crystal; space group; method; result
RaSr2O3; P-3m1; Boltzmann equation in r2SCAN; "wave-like tunneling fraction of the lattice thermal conductivity at 300 K from the Boltzmann transport equation with r2SCAN 9.37 %; κph anisotropy (most conductive over least conductive direction) at T = 300 K in r2SCAN 1.22; lowest directional κL at 300 K (r2SCAN) 2.40 W/(m·K); mode-averaged phonon linewidth normalized by frequency at 300 K with the r2SCAN meta-GGA 5.1 %; average κL at 300 K (BTE, r2SCAN) 2.76 W/(m·K)"
Sc4Mg3Zn; P4/mmm; DFT-r2SCAN; cell volume per atom 22.0 Å^3/atom